Calculated properties

Calculations on Al on the Si site in MgSiO3 (magnesium metasilicate) (#12) (with 25% aluminum) with mBJ yield a total spin moment per cell of 1 Bohr magnetons and a largest single-site spin moment (m_max) of 0.642 Bohr magnetons. With SCC-DFTB (tight binding), we obtain for the (111) surface of Ag (Fm-3m) (4.8 Å film) a surface energy γ of 1.0 J/m^2. In experiments on Ag (Fm-3m), the mean surface energy is 1.14 J/m² (crystal-vapor). With LDA, we obtain for Fe2O3 (iron sesquioxide) (#167) a magnetization M of 0.4 μ_B/atom. Experimentally, Fe2O3 (γ, defect spinel, Fd-3m) has a saturation moment per atom of 0.472 μB (4.2 K). Calculations on a Hf1 O4 Si1(100) slab (#125) (t_film = 7.5 Å) with PBEsol yield a surface energy γ of 1.0 J/m^2. Calculations on ordered In0.8Ga0.2Sb (#44) with WC (remark: doubtful: it includes the strain energy of another functional's geometry) yield a formation energy per atom of -0.1 eV atom⁻¹. With LDA, we obtain for the (11-20) face of sudburyite (palladium monoantimonide) (#194) (t_film = 6.1 Å) a workfunction of 4.8 eV. Calculations on an In3 Mg1(111) slab (#221) (t_film = 10.7 Å) with PET-OMat-S (machine-learned potential) yield a surface energy γ of 0.3 J/m^2. Calculations on diamond cubic elemental silicon with PBEsol yield a lattice parameter along the a axis of 5.437 angstrom. Measurements on Si (Fd-3m) find a = 5.43 Å (diamond, 300 K). With WC, we obtain for the (110) face of WP (tungsten monophosphide) (#109) (t_film = 6.8 Å) a workfunction of 4.5 eV. With PBE, we obtain for Ce on the Al site in Al1 Ga1 O3 (#155) (substituted fraction x = 1/8) a lattice parameter along the a axis of 5.041 angstrom, a lattice parameter c of 13.46 angstrom, an average distance from the dopant site to its 6 nearest neighbors of 2.331 angstrom and an atomic volume change ΔΩ/Ω0 of 4.814 %. Calculations on Cs1 F1 K1 O3 P1 (#62) with r²SCAN yield a formation energy per atom of -2.6 eV atom⁻¹. Calculations on the (100) face of GeSe2 (germanium(IV) selenide) (#43) (t_film = 6.9 Å) with PBE yield a surface energy γ of 0.3 J/m^2.